Computed values

Q: What does ωB97M-V//ωB97X-D3(BJ) give for the gas-phase oxygen atom transfer (OAT) reaction of PtCl2(CO) with N2O forming PtOCl2(CO) and N2?
A: The Eckart transmission coefficient at 100 °C for the highest-energy transition state of the singlet path is 2, the Eckart transmission coefficient at 200 °C for the highest-energy transition state of the singlet path is 1.5, the Eckart transmission coefficient at 300 °C for the highest-energy transition state of the singlet path is 1.3 and the Eckart transmission coefficient at 400 °C for the highest-energy transition state of the singlet path is 1.2.